formula; symmetry; case; theory; remark; result; experimental value
epsilon-TiH2; I4/mmm; O substituting for H, 6.25% O; DFT-r2SCAN; -; near-Fermi-level density of states (DOS, window half-width ≈ 0.4 eV) 0.425 states/eV per atom; -
NiPdCo; No. 164; -; DFT-PBEsol; -; enthalpy of formation 0.10 eV/atom; -
TaScC2; No. 166; (11-20)-oriented surface, 4.8 Å film; DFT-PBE; -; near-Fermi-level density of states (DOS, window half-width ≈ 0.2 eV) 0.492 states/eV per atom; -
Ti4CaBa3O12; No. 229; -; rigid-ion Morse (force field); -; bulk modulus B 165 GPa; -
9R-ZnS; No. 160; (11-20)-oriented surface, 3.8 Å film; DFT-r2SCAN; -; conduction band minimum below the vacuum level 3.01 eV; ZnS (phase not stated): electron affinity = 3.9 eV (300 K)
Pb2SSe; No. 166; (11-20)-oriented surface, 10.8 Å film; DFT-PBEsol; -; conduction band minimum below the vacuum level 4.43 eV; -
ZrHf3O8; No. 111; neutral Hf_i, 24-atom cell, from the pure elements; DFT-PBEsol; doubtful: it includes the strain energy of another functional's geometry; defect formation enthalpy ΔHf 3.13 eV; -
Sn3PbO4; No. 25; isolated sheet, 2 layers; DFT-HSE06; -; calculated bandgap energy 1.76 eV; -
C49-TiSi2; -; (0 0 1)-oriented surface, 3.6 Å film; DFT-PBEsol; -; "mean nearest-neighbour distance 2.442 Å; film thickness (nucleus to nucleus) 1.970 Å; min. internuclear distance 2.361 Å"; -
HfTiN2Cl2; Pmm2; -; DFT (LDA); doubtful; electron effective mass m* 0.45 m_0; -
Al2GaSb3; No. 44; (0 1 0)-oriented surface, 19.8 Å film; TPSS; -; conduction band minimum below the vacuum level 4.05 eV; -
BiSb3Se3Te3; No. 8; isolated sheet, 1 layer; PET-OMAD-S+D3(BJ) (machine-learned potential); -; enthalpy of formation -0.06 eV/atom; -
ZnBaOS; No. 63; La_Ba, 1 in 8; r2SCAN+D3(BJ)+SOC; doubtful: it includes the strain energy of another functional's geometry; energy of substitution 0.77 eV; -
HfZr7C8; C2/m; -; DFT-r2SCAN; -; enthalpy of formation -1.08 eV/atom; -
AlGa3O6; No. 146; neutral Ga_Al, 40-atom cell, from the pure elements; PET-MAD-S 1.6 (machine-learned potential); -; defect formation enthalpy ΔHf 3.08 eV; -
SnMg2SiN4; No. 82; -; PW91; -; "calculated widest DOS gap near the Fermi level EF 2.022 eV; calculated E_LUMO − E_HOMO 2.022 eV"; -
rhombohedral Bi2Se3; R-3m; sheet, 2 layers; DFT-r2SCAN; -; conduction band minimum below the vacuum level 5.00 eV; -
SnGe; No. 166; (0001)-oriented surface, 14.4 Å film, hydrogen-capped; DFT-PBE; -; "z_max − z_min of the non-H nuclei in the slab 11.35 Å; minimum interatomic distance excluding H atoms 2.488 Å"; -
MoSSe; No. 187; neutral V_Mo (next to 6 S), under +0.8% of biaxial strain in the (0001) plane, 24-atom cell; DFT (LDA); doubtful: the moment doesn't fit the electron count, so bands are partly filled on this k-mesh; "net spin magnetisation per cell 1.163 Bohr magnetons; maximum local spin moment 0.179 Bohr magnetons"; -
L10 FeNi; No. 123; (1 1 0)-oriented surface, 7.0 Å film; DFT-PBEsol; doubtful; spin polarization ratio near the Fermi energy -63.43 %; -
In3Al2As4Sb; R3m; -; DFT-PBE; -; enthalpy of formation -0.25 eV/atom; -
IrCoW2Mo4; No. 6; -; DFT-PBE; -; volume per atom 15.2 A^3/atom; -
Bi3Mg2SbO12; No. 35; -; DFT-r2SCAN; -; average nearest-neighbor distance around Sb (CN = 6) 1.998 Å; -
B2CS; R3m; (11-20) surface, 8.7 Å film; WC; -; conduction band minimum below the vacuum level 4.20 eV; -